Computed values

When Mg3CdTe4 (P-43m) is calculated with PBE+D3 (remark: doubtful: it includes the strain energy of another functional's geometry), the formation energy referenced to the F-43m phases of CdTe and MgTe is -0.980 meV per atom.